Calculated properties

1. ScPtCuZn (space group No. 216): SCAN+rVV10 DOS near EF (about ±0.2 eV) 0.458 states/eV per atom, mean Fermi speed 6.880 10⁵ m/s
2. TaNbPt (space group Fmmm), on the lattice of TaNbCo: DFT-LDA calculated band gap Eg 0.00 eV